DFT results

At the r²SCAN+rVV10//rev-vdW-DF2 level, CH2N adsorbed on Sc/Si-terminated ScSi(010) (axes c < a < b) (remark: the same calculation in rev-vdW-DF2 missed its lab check) shows a formation energy relative to CH4(g), NH3(g) and H2(g) of 1.09 eV.
At the DD-r²SCAN level, a complex of Cd replacing In and P on the In site (CdIn–PIn) in indium phosphide (lowest-energy configuration for each charge state) shows an algebraically smallest eigenvalue of Pij, the elastic dipole tensor, in the +1 charge state with EF at the valence-band edge (positive if the crystal expands) of -7.4 eV, an elastic dipole tensor, middle principal component, q = +1, EF at VBM, positive if the defect expands the lattice of -6.9 eV and a P1 in the +1 charge state for EF = Ev (elastic dipole principal values ordered P1 ≥ P2 ≥ P3, positive for dilatation of the crystal) of -6.5 eV.
According to RPBE//r²SCAN+rVV10, the reaction B(C2H5)3(g) → B(C2H5)2* + C2H5* (dissociative adsorption; B(C2H5)2 goes to the N rest atom and C2H5 to the Ga adatom) at an adatom and the nearest rest atom (bare Ga and bare N) on bare GaN(000-1)-2×2 surface with Ga adatoms (1.05 nm² supercell) (remark: r2SCAN+rVV10 missed its lab check on barriers) has an activation energy from the adsorbed state of 0.35 eV, a TS energy vs. separated reactants of 1.03 eV, a reverse barrier of 2.51 eV and an overall kinetic barrier (largest cumulative energy climb between any state and a later one) of 1.03 eV.
According to optB88-vdW//rev-vdW-DF2, the reaction Si(CH3)2(N(C(CH3)(NCH3))(CH3))* → Me-amd* + Si(CH3)2* on Co(0001) (Me-amd: N,N'-dimethylacetamidinate) (remark: not checked against measurements) has a ΔE of reaction with adsorbates at infinite separation of 0.09 eV.
According to transition-state theory with Eckart tunneling on PW6B95-D3(BJ)//ωB97X-D3(BJ), the vapor-phase conversion of SiH2I2 and SiH(CH3)3 into SiH3I and SiI(CH3)3 by exchange of ligands (remark: not checked against measurements; part of the path wasn't followed, so the barrier may be higher) has a log₁₀ of the rate coefficient in cm³ molecule⁻¹ s⁻¹ at 100 °C in the high-pressure limit of -32.4, a log₁₀ of the rate coefficient in cm³ molecule⁻¹ s⁻¹ at 200 °C in the high-pressure limit of -28.6, a log₁₀ of the rate coefficient in cm³ molecule⁻¹ s⁻¹ at 300 °C in the high-pressure limit of -26.1 and a log₁₀ of the rate coefficient in cm³ molecule⁻¹ s⁻¹ at 400 °C in the high-pressure limit of -24.4.
According to r²SCAN+rVV10, 1L SnSiSSe (SnS-type, top Si/Se, bottom Sn/S) (coherent polarization switching at fixed lattice, s = path length over all atoms) (remark: not checked against measurements; the gap closes away from the polar form, so it's sensitive to the k-mesh) has an E(s = 1.87 Å) − E_initial of 358.4 meV per 4-atom cell, an E(s = 2.09 Å) − E_initial of 115.7 meV per 4-atom cell and an E(s = 2.29 Å) − E_initial of 0.0 meV per 4-atom cell.
At the HSE06-D3(BJ) on r²SCAN+rVV10 geometries level, a parallel bilayer of WSi2N4 midway between AbBcBbA BcCaCcB and AbBcBbA CaAbAaC stacking (under a vertical pressure of 2 GPa, sites lettered from the bottom, anions in capitals) (remark: not checked against measurements; sensitive to the layer spacing, which this method didn't relax) shows an energy (enthalpy) relative to AbBcBbA BcCaCcB stacking of 25.41 meV per unit cell.
According to ωB97M-V//ωB97X-D3(BJ), gaseous Hf(OMe)4(py) (name: tetramethoxo(pyridine)hafnium) has a cation relaxation energy (E_relaxed − E_neutral geometry) of -1.16 eV.
According to HSE06-D3(BJ)//r²SCAN+rVV10 with a ωB97M-V cluster correction, the etch step (*O)SiF3 + HCl(g) + NH3(g) → *OH + NH3(g) + SiClF3(g) (HCl breaking the last Si-O back bond, with NH3 as the proton's relay; once the site has reacted with 1 HF) on geminal-silanol-terminated α-quartz SiO2(0001) (9.7 OH nm⁻²) (cell area 1.44 nm²) (remark: not checked against measurements; a proton is already shared or passed in the adsorbed state) has a combined adsorption energy E_ads of both molecules in the pre-reaction complex (negative if favourable) of -1.31 eV.
According to GGA-PBEsol, polar orthorhombic (Pca21) HfO2 with Y on 6.25% of the cation sites and Nb on 6.25% of the cation sites ((001) film, biaxial strain ε = 0%, one Hf28Y2Nb2O64 quasirandom cell, lowest-lying unconstrained +P to −P path found, 32 f.u.) (remark: not checked against measurements) has a ferroelectric switching barrier of 37.8 meV per formula unit.
At the GGA-PBEsol level, diffusion of the N self-interstitial along the Σ9 (221)[1-10] symmetric tilt grain boundary in rock-salt TiN (remark: not checked against measurements) shows an activation energy for migration along [1-10] of 2.83 eV, an activation energy for migration along [11-4] of 3.13 eV, a lowest-direction migration energy relative to bulk of 2.06 eV and a migration barrier in the easiest direction minus the bulk's, plus the segregation energy of -2.92 eV.
At the harmonic transition-state theory on r²SCAN+rVV10//rev-vdW-DF2 level, the loss of one H atom from adsorbed CH3OH to the Ru(10-15) surface, leaving CH3O* and H*, at an oxygen precoverage of 8.9 atoms per nm² (supercell area of 1.35 nm²) (remark: the same calculation in rev-vdW-DF2 missed its lab check on clean surfaces' barriers; the layer rearranges into a higher form than its reference, and a lower one may exist; the search may have missed a lower arrangement of the layer) shows a log10 k_fwd (s⁻¹) at 200 °C of -1.8, a log10 k_fwd (s⁻¹) at 300 °C of 0.8, a log10 k_fwd (s⁻¹) at 400 °C of 2.7 and a log₁₀(k_−1/s⁻¹), reverse step, per site with θ = 1 for each reacting adsorbate, T = 300 °C of 2.4.
At the rev-vdW-DF2 level, an adlayer of atomic Ni on Ni/Si-terminated NiSi(010) (axes b < a < c) (supercell area of 1.16 nm²) (remark: the surface itself rearranges; may be far too high, as forms that rebuild the surface were set aside) shows a work function Φ at 17.3 nm⁻² of 4.95 eV and a mean Bader charge per adsorbate at 17.3 per nm² of -0.19 e.
According to RPBE//rev-vdW-DF2, SiH2I adsorbed on Si-terminated NbSi2(10-12) precovered with 9.1 Cl per nm² (supercell area of 1.53 nm²) (remark: the same calculation in rev-vdW-DF2 missed its lab check on clean surfaces; the surface itself rearranges; the layer rearranges into a higher form than its reference, and a lower one may exist; a bond is so stretched that an adsorbate may be little more than its pieces; the layer has a lower arrangement that the search missed; the search may have missed a lower arrangement of the layer; may include a further rebuilding of the surface; the clean surface was searched harder than the layer) has an adsorption energy difference from the bare surface (positive if weaker) of 1.32 eV.
At the HSE06 on r²SCAN+rVV10 geometries level, monoclinic (P21/c) HfO2 with uncompensated vacancies on 1.56% of the O sites (clamped to the polar phase's (001) plane at 0% biaxial strain, in its own lowest orientation, Hf32O63 cell) (remark: not checked against measurements) shows a relative energy with respect to the ferroelectric Pca2_1 film of -53.0 meV per formula unit.
At the HSE06 on r²SCAN geometries level, F-43m AlP containing 7.6×10²⁰ cm⁻³ of Zn_Al defects (3.12% of Al sites) (periodic dopants in the neutral charge state, lattice vectors of the r2SCAN-relaxed undoped host, spin-orbit effects omitted) (remark: this method missed its lab check) shows a calculated doped-minus-undoped band gap difference using the host-like band edges of -0.073 eV.